[DD-PBE0] Cl on O's site in amorphous InGaZnO4, at an O site originally bonded to Ga at 1.92 Å, Zn at 1.94 Å, Zn at 1.99 Å, Zn at 2.06 Å (remark: a learned potential made the glass; not checked against measurements; one site in one model): Fermi level, counted upwards from the conduction band minimum, at which the ion takes two electrons and parts into a neutral O vacancy and a distant ion (charge +1) = 0.63 eV